{"compound": "tetragonal BaGe2PtRh", "space_group": "I-4m2", "method": "r2SCAN", "states at the Fermi level per eV per atom of its element (Ba 5d)": 0.51, "states at the Fermi level per eV per atom of its element (Rh 4d)": 0.43, "states at the Fermi level per eV per atom of its element (Pt 5d)": 0.23, "states at the Fermi level per eV per atom of its element (Ge 4s)": 0.034, "states at the Fermi level per eV per atom of its element (Ge 4p)": 0.35}
{"compound": "orthorhombic B4H12O3Sr3", "space_group": "Cmc2_1", "method": "r2SCAN shifted to the HSE06 gap", "refractive index at 589 nm (along a)": 1.64, "refractive index at 589 nm (along b)": 1.63, "refractive index at 589 nm (along c)": 1.63}
{"compound": "monoclinic CrO12P3V2", "space_group": "C2/c", "method": "r2SCAN+U", "nearest neighbours (P–O) [Å]": 1.49, "nearest neighbours (V–O) [Å]": 1.92, "nearest neighbours (Cr–O) [Å]": 2.03}
{"compound": "HfCo2RuB", "space_group": "P4/mmm", "system": "99Ru Mössbauer spectrum", "method": "r2SCAN", "isomer shift against Ru metal (Ru) [mm/s]": -0.13, "quadrupole coupling (Ru) [mm/s]": -0.65, "field gradient Vzz (Ru) [×10²¹ V/m²]": -8.39, "field gradient's asymmetry (Ru)": 0.00}